DFT results

crystal, space group, case, functional, H···O distance from the defect H atom to the nearest acceptor it points toward [Å], N-H bond distance at the defect site [Å]
cubic Y2O3, #206, "(H(i) + N(O)) complex, charge state 0, C1 symmetry", RPBE at r²SCAN's lattice, 2.161, 1.038